complex between the products Pt(CH3O)3F3 and HF of the gas-phase Pt(CH3O)2F4 + CH3OH protolysis, triplet; ωB97X-D3(BJ); distance between the Pt and F atoms whose bond is broken in the reaction: 3.54 angstrom; bond order (Mayer) of the Pt–F bond broken on going from reactants to products: 0.04; distance between the H and O atoms whose bond is broken in the reaction: 2.75 angstrom; bond order (Mayer) of the H–O bond broken on going from reactants to products: 0.00; Pt–O separation for the bond created by the reaction: 2.01 angstrom; MBO(Pt–O) for the bond formed during the reaction: 0.59